{"formula": "Ba4HfO6", "sg": "No. 167", "case": "substitutional Sr on the Ba site (6-fold site), 1 out of 16", "xc": "SevenNet-l3i5 (machine-learned potential)", "substitution energy E_sub [eV]": -0.75}
{"formula": "Sn3O4", "sg": "No. 55", "case": "neutral O vacancy defect (site 2 of 2), supercell size: 42 atoms", "xc": "HSE", "computed largest gap near EF [eV]": 1.336, "computed occupied-unoccupied gap [eV]": 1.336, "measured": "Sn3O4 (phase not stated): optical gap = 2.62 eV (hydrothermally grown microspheres)"}
{"formula": "CePtZn", "sg": "Pnma", "case": "(001) surface, 4.0 Å film", "xc": "GGA-PBEsol", "density of states within about 0.2 eV of the Fermi energy [states/eV per atom]": 2.763, "spin polarisation of the electronic states near the Fermi level [%]": 71.14, "largest single-site spin moment (m_max) [Bohr magnetons]": 0.870}
{"formula": "Mn5Co6Si", "sg": "Immm", "xc": "MACE-MPA-0 (machine-learned potential)", "remark": "without LO-TO splitting", "highest phonon wavenumber at q = 0 (without LO–TO splitting) [1/cm]": 318}
{"formula": "Ba2BiNbO6", "sg": "No. 12", "case": "substitutional Sn on the Bi site, 1 out of 4", "xc": "mBEEF", "remark": "doubtful: it includes the strain energy of another functional's geometry", "substitution energy E_sub [eV]": 0.01}
{"formula": "LaPtBN (100)", "sg": "No. 129", "case": "7.6 Å thick film", "xc": "r²SCAN", "density of states within about 0.2 eV of the Fermi energy [states/eV per atom]": 0.463}
{"formula": "Pd6Sb2P", "sg": "P-62m", "case": "(10-10) surface, 12.0 Å film", "xc": "r²SCAN", "density of states within about 0.2 eV of the Fermi energy [states/eV per atom]": 0.441}
{"formula": "Mg4Ag2Cu", "sg": "No. 166", "case": "substitutional Ca on the Mg site (11-fold site), 1 out of 16", "xc": "DFT-LDA", "remark": "doubtful: it includes the strain energy of another functional's geometry", "substitution energy E_sub [eV]": 0.02}